Simulation summary

rev-vdW-DF2//r²SCAN+rVV10 run on non-crystalline Ta₂O₅ with 4.7 surface OH groups per square nanometer, reaction pyridine → C5H5N(H)* (in which the surface's O-H bond parts, with what it took from the surface in brackets), slab cell with a surface area of 1.27 nm² (remark: not checked against measurements; one patch of a glass that a learned potential made; the product isn't quite the equation's; the slab has a lower form) finished: final-state energy with products adsorbed, relative to reactants at infinite separation = -1.16 eV
PBE0-D3(BJ) on r²SCAN+rVV10 geometries run on BPSG with an atomic ratio B:P:Si = 3:2:14 (modeled as Si₂₈B₆P₄O₇₅), reaction Si-O + HF → Si-F + H-O of one molecule with one Si-O bond, one site chosen for a low-lying TS, d(Si–O) = 1.63 Å, ∠Si–O–Si = 126°, 4 O on the attacked Si, 2 Si on the leaving O (remark: the same calculation in r2SCAN+rVV10 missed its lab check on reaction energies; the glass is a bond-switching model) finished: energy of reaction from the separated gas molecule and glass, negative when energetically favored = -0.25 eV